First-principles data

compound  space group  theory  electron effective mass m* [m_e]
ScH2F  P4/mmm, no. 123  r²SCAN  0.94